Compound	Space group	System	Method	EA [eV]
scheelite-type barium tungsten oxide (001)	I41/a, #88	thickness t = 12.9 Å	HSE06@PBE	1.87